DFT results

r2SCAN+rVV10 predicts that a B atom (in BCl; bonded to Cl, and to 2 O of the surface) of the adsorbed product of the step O-H* + O-BCl2* → (O)2BCl* + HCl (earlier: BCl3 binds at O-H and loses Cl as HCl) on amorphous InGaZnO4 with 6.9 OH groups/nm² (surface concentration Γ = 0.86 nm⁻²) (remark: one small patch, and a learned potential made the glass; the surface is metastable, as it has a lower form; the product may have lower forms) has an interatomic distance between bonded B and Cl atoms of 1.83 Å, a shortest B–O bond length to the surface of 1.35 Å, a longest B–O bond length to the surface of 1.36 Å and a z coordinate relative to the highest non-hydrogen atom of the slab without adsorbate of 0.2 Å.